Task: estimate the HSE06 (partly with r²SCAN force constants) + T-matrix and Boltzmann transport result for a vacancy on B's site in cubic BAs (1×10²⁰ cm⁻³ of defects in the -3 charge state, neglecting phonon-carrier scattering) (remark: the same calculation in r2SCAN missed its lab check on dopants that give free carriers; from a small supercell, whose images affect the defect strongly; a lower structure may have been missed; this charge state may not be the stable one).
Answer: lattice thermal conductivity at 300 K (free paths limited by boundaries to 20 nm) 16.4 W/(m K), lattice thermal conductivity at 300 K (free paths limited by boundaries to 100 nm) 36.2 W/(m K) and lattice thermal conductivity at 300 K (free paths limited by boundaries to 1000 nm) 62.5 W/(m K)

Q: What does r²SCAN+rVV10 give for GeH4 on clean Rh(111) (coverage 1.01 per nm², reacted: split into GeH (on Rh) and 3 × H (on Rh), 3 Ge-H bonds opened)?
A: The nonlocal dispersion term of the adsorption energy is -0.37 eV.